DFT results

zinc-blende ZnS; RPBE+D4+SOC; calculated energy gap: 2.36 eV [measured: band gap = 3.7 eV (zinc blende)]